Q: What does r2SCAN+rVV10 give for Na<sub>2</sub>AgCuCl<sub>4</sub> (#31)?
A: The minimum Cu–Cl interatomic distance is 2.23 Å, the minimum Ag–Cl interatomic distance is 2.56 Å and the minimum Na–Cl interatomic distance is 2.80 Å.

Task: estimate the r2SCAN result for CaLa<sub>2</sub>MgCo (#123).
Answer: incompressibility 38 GPa

Q: What does r2SCAN shifted to the HSE06 gap give for BPSe4 (I-4)?
A: The ordinary refractive index at 589 nm is 2.93 and the refractive index at 589 nm for light polarized along c is 2.78.

Q: What does r2SCAN give for Sc<sub>5</sub>ZrIn<sub>4</sub> (#123)?
A: The small-sphere absorption in water over the 400–700 nm range is 15 μm²/μm³ and the small-sphere absorption in water over the 700–1350 nm range is 7.0 μm²/μm³.

Task: estimate the r2SCAN result for BaNiIrAs<sub>2</sub> (#119).
Answer: shear modulus G 35.8 GPa, Young's modulus of elasticity 93.2 GPa, Poisson coefficient 0.30, density ρ 8.58 g/cc, bulk modulus 78.6 GPa and universal anisotropic index 0.37

Task: estimate the r2SCAN result for Re<sub>2</sub>SbO<sub>6</sub> (#15) (remark: metallic, and in good metals electrons carry most of the heat).
Answer: bulk/shear modulus ratio 1.62, v<sub>l</sub> 5.73 km/s, shear-wave speed c<sub>s</sub> 3.33 km/s, Debye-averaged speed of sound 3.70 km/s, θ<sub>D</sub> 480 K and lower limit of lattice thermal conductivity 1.3 W m⁻¹ K⁻¹

Q: What does r2SCAN give for Sr12Au6N (R-3)?
A: The plasma frequency is 1.79 eV, the RMS Fermi velocity is 2.81 ×10⁵ m/s, the product of electrical resistivity ρ and carrier mean free path λ is 45.9 ×10⁻¹⁶ Ω m², the minimum plasma energy ħω_p is 1.64 eV, the Drude plasma energy (maximum over directions) is 2.05 eV and the ρ<sub>0λ</sub> along the best axis is 36.2 ×10⁻¹⁶ Ω m².

Task: estimate the r2SCAN result for Sc<sub>5</sub>Rh<sub>6</sub>Sn (#65).
Answer: minimum Sc–Rh interatomic distance 2.76 Å and minimum Rh–Sn interatomic distance 2.79 Å

Task: estimate the r2SCAN result for ordered Mg<sub>0.25</sub>Zn<sub>0.75</sub>Se (#215).
Answer: shear modulus G 25.6 GPa, Young's modulus of elasticity 67.3 GPa, Poisson coefficient 0.31, density ρ 4.71 g/cc, bulk modulus 60.5 GPa and universal anisotropic index 0.83

Task: estimate the r2SCAN+rVV10 result for C<sub>6</sub>H<sub>2</sub>N<sub>6</sub>O<sub>2</sub> (#14).
Answer: conduction-band effective mass 21.00 mₑ

Task: estimate the r2SCAN+U result for NiPt<sub>2</sub>O<sub>6</sub> (#162).
Answer: width of the hyperbolic frequency range 0.09 eV and interband ε<sub>2</sub> averaged over 800–2500 nm 9.0

Task: estimate the r2SCAN+rVV10 result for B<sub>4</sub>H<sub>10</sub> (#14).
Answer: m<sub>e</sub>* along b 1.2 mₑ, electron effective mass at 23° from the normal to the bc plane 1.4 mₑ and electron effective mass along a direction 3° from [10−1] 1.4 mₑ

Q: What does r2SCAN give for ZnNi3B2 (C2/m, monoclinic) (remark: metallic, and in good metals electrons carry most of the heat)?
A: The bulk/shear modulus ratio is 2.28, the v<sub>l</sub> is 6.57 km/s, the shear-wave speed c<sub>s</sub> is 3.46 km/s, the Debye-averaged speed of sound is 3.87 km/s, the θ<sub>D</sub> is 550 K and the lower limit of lattice thermal conductivity is 1.7 W m⁻¹ K⁻¹.

Task: estimate the r2SCAN result for TmAcNpO<sub>6</sub> (#163).
Answer: ΔE<sub>f</sub> -3.6 eV atom⁻¹

Q: What does r2SCAN+rVV10 give for TaF<sub>5</sub> (#15)?
A: The E above hull is 78 meV atom⁻¹, the cohesive energy of the solid is 5.54 eV atom⁻¹, the density ρ is 5.71 g/cc and the formation energy with SOC is -3.407 eV atom⁻¹.
When TaF5 (C2/m) is measured, the formation enthalpy is -1902 kJ/mol (298 K). When TaF5 (monoclinic, C2/m) is measured, the density is 5 g/cm³ (298 K).

Q: What does r2SCAN give for Zr2GaSb (P21/m)?
A: The electronic density of states N(E<sub>F</sub>) with SO coupling is 0.33 per eV per atom.